Simulation summary

| compound | symmetry | case | functional | remark | result |
|---|---|---|---|---|---|
| Mo5Ge3 | No. 140 | point defect In_Ge (next to 2 Ge and 8 Mo), 16.7% In doping | DFT (PBE) | - | N(E) within ~0.4 eV of E_F 0.630 states/eV per atom |
| HfTa2O6 (100) | No. 139 | 7.1 Å thin film | revPBE | doubtful: it includes the strain energy of another functional's geometry | specific surface energy 0.63 J/m^2 |
| MoRu2Al (110) | No. 225 | 4.3 Å thin film | DFT (PBEsol) | - | N(E) within ~0.2 eV of E_F 0.630 states/eV per atom |
| ordered GaP0.5As0.5 (11-20) | No. 156 | 3.9 Å thin film | PBE+D3(BJ) | - | E_vac − E_VBM 5.55 eV |